r2SCAN+U predicts that huntite-type cerium scandium borate has an energy above hull of 0.0 meV/atom and a density of 3.82 g/cm³.
r2SCAN gives tetragonal lanthanum strontium aluminate (space group I4mm) an energy above hull of 5 meV/atom, a cohesive energy of 6.40 eV/atom and a density of 5.94 g/cm³. In experiments on SrLaAlO4 (tetragonal, I4/mmm), the density is 5.93 g/cm³.